Computed values

pristine W(110), reaction PhCOOH → C7H5O2* + H* (by C-H scission; PhCOOH = benzoic acid), slab cell with a surface area of 1.13 nm²
functional: r2SCAN+rVV10
d_TS(C–H) of the bond cleaved in the reaction: 1.71 Å
lower bound on the magnitude of the imaginary vibrational frequency at the transition state: 1095 cm^-1